| compound | space group | system | measured | functional | result |
|---|---|---|---|---|---|
| H2NiC2N4 | Pnnm, orthorhombic | Sb dopant on a Ni site, 1 in 4 | - | PBEsol | total spin moment ms of the cell 5 μ_B; highest spin moment of any atom 1.356 μ_B |
| Sc2GeS | R-3m | (10-10) surface, 4.3 Å film | - | HISS+SOC | E_vac − EF 3.5 eV |
| ScNi2Al | Fm-3m | - | a = 5.99 Å (MnCu2Al type) | r2SCAN | length of lattice vector a 6.007 Å; ρ_calc 5.801 g/cc; mean NN distance 2.601 Å; minimum nearest-neighbour distance 2.601 Å |
| Bi2SO6 | C2/c | - | - | r²SCAN+D4 | computed max. energy gap near EF 3.351 eV; computed E_LUMO − E_HOMO 3.351 eV |
| BaAl2S4 | I422 | (100) surface, 15.3 Å film | - | HSE06 | surface energy σ 0.2 J m⁻² |
| ZnV2O4 | I41/amd | Mn substituting for V, 1 in 8 | - | vdW-DF2 | DOS near EF (about ±0.4 eV) 0.593 states/eV per atom; spin polarisation near the Fermi level -3.78 %; total spin moment ms of the cell 2.287 μ_B; highest spin moment of any atom 3.649 μ_B |
| ordered PtS0.25Se1.5Te0.25 | Cm, monoclinic | neutral Se vacancy defect (site 4 of 6), 24-atom cell | - | HISS | DOS near EF (about ±0.4 eV) 0.197 states/eV per atom |
| RhInO3 perovskite(100) | - | 5.4 Å film | - | r2SCAN | ionisation energy 5.5 eV |